| formula | case | method | density of states within about 0.2 eV of the Fermi level [states/eV per atom] |
|---|---|---|---|
| tetragonal CuZr2 | (110)-oriented surface, t_film = 4.5 Å | LDA | 1.567 |